First-principles data

PBEsol on HSE06 geometries gives a Br-on-O substitution (Br(O)) in monoclinic HfO2 (charge 0, spin 1/2, on the O site with 3 Hf at a mean 2.08 Å, about C1 symmetry, nucleus: Hf with 7 O at 2.05 to 2.24 Å, 3.47 Å from the atom with the most spin) (remark: hardly checked against measurements for such a metal; the orbital term is left out, and may be large; the isotropic part lacks core polarization) a Hf-177 isotropic HFCC of 6.38 MHz and a ¹⁷⁷Hf dipolar HFC A_dip (A∥ = A_iso + 2A_dip) of -0.40 MHz. HSE06 hybrid DFT gives a Ga–In defect pair (Ga(Si)–In(Si)) in Si (spin state with total moment 1 μB for defect charge -1 and 0 μB for defect charge -2) (remark: the pair isn't bound at some charges; such energies were too low in their lab check) an optical ionization energy (vertical) for electron detrapping from charge -2 of 0.21 eV and a vertical luminescence energy for valence-band hole capture, initial defect charge -2 of 0.92 eV. LC-ωPBE-D3(BJ)/SMD//B3LYP-D4 gives HF-induced splitting of In(OH)2(H2O)-AsH2 (InAs model cluster) at its In–As bond under aqueous conditions (2 additional explicit water molecules, 1 M etchant, alternative to the lowest pathway found, incoming group binds to the metal first) (remark: this method missed its lab check; rough, as a constrained structure stands in for a saddle; the metal has fewer neighbors than in many solids, so may react far more easily than its film; the metal may hold too few waters; ωB97M-V's barriers on metals are below measured ones) a maximum Gibbs energy rise from the reactants or any minimum to a later transition state at 25 °C of 87.8 kJ mol⁻¹. TASK predicts that an O vacancy near the interface of an Al2O3 and SiO2 bilayer on Si(001), Al2O3 outermost (1.4 Å inside the a-SiO2 layer, measured from interface 4 at the lower Si (001) face, site with 2 Si neighbours) (remark: one site in one model; a metastable level in HSE06; includes a wider rearrangement of the stack; the same calculation in HSE06 missed its lab check) has a thermodynamic transition level ε(+2/+1) relative to the Si valence band maximum of 0.09 eV. HSE06 on r2SCAN geometries predicts that iron on the germanium site at the undissociated screw dislocation in Ge in Fd-3m, #227 (Burgers vector 1/2⟨110⟩, line along ⟨110⟩, core structure: glide set, reconstructed with a double period, one defect per 16.1 Å of line) (remark: not checked against measurements; an electronic state is unsure) has a lowest-formation-energy charge state in the dislocation core, EF − EV = 48% of Eg of -1 e, a lowest-formation-energy charge state in the bulk crystal, EF − EV = 48% of Eg of -1 e, a (0/-1) transition level above the bulk valence band maximum for the defect at the dislocation core of 0.22 eV, a 0/-1 charge-state transition energy in the bulk crystal, away from the dislocation, referenced to the bulk valence band edge of 0.05 eV and a -1/-2 charge-state transition energy in the bulk crystal, away from the dislocation, referenced to the bulk valence band edge of 0.50 eV. r2SCAN on HSE06 geometries gives Ag on Si's site in β-Si3N4 in P63/m (charge 0, spin 3/2, about Cs symmetry, nucleus: Si with 4 N at 1.72 to 1.73 Å, 1.73 Å from the atom with the most spin, the lower in axial coupling's size of 2 such) (remark: the isotropic part lacks core polarization) an A_iso(²⁹Si) of 7.53 MHz and a ²⁹Si dipolar hyperfine coupling T (A∥ = a_iso + 2T) of -0.35 MHz. r2SCAN meta-GGA predicts that the (100) surface of Cu3Sn in Pmmn (D0a structure, axes b < c < a, 16.4 Å slab, with a stepped cut in a cell of 4.28 × 9.56 Å, for the outermost Cu atom) has a net Bader charge of -0.07 e and a minimum Cu-Cu distance of 2.47 angstrom. r2SCAN meta-GGA predicts that GaSb in F-43m, #216 (under equibiaxial tensile strain in the (111) plane, relaxed along the normal) has a stored elastic energy when biaxially strained by 0.8% of 1.4 meV/atom, a stored elastic energy when biaxially strained by 2% of 8.5 meV/atom, a stored elastic energy when biaxially strained by 4% of 32.2 meV/atom, a stored elastic energy when biaxially strained by 6% of 68.8 meV/atom, a stored elastic energy when biaxially strained by 8% of 115.6 meV/atom and a stored elastic energy when biaxially strained by 10% of 170.7 meV/atom.